ωB97M-V/SMD//B3LYP-D4 predicts that the third transition state in the aqueous oxidation of the Si-Si bond of SiH2(OH)-SiH2CH3 (a cluster model of carbon-doped silicon) by peracetic acid (3 further explicit waters, etchant at 1 mol/L, multistep oxidation; at this point: 2 Si-O bonds form, Si-Si breaks and O-O breaks) has a Si-Si Wiberg bond order (bond to the leaving group) of 0.71, an intrinsic atomic orbital charge on the central Si of 0.92 e, an intrinsic atomic orbital charge on the leaving Si of 0.64 e and a Si-O Wiberg bond order (forming bond) of 0.07.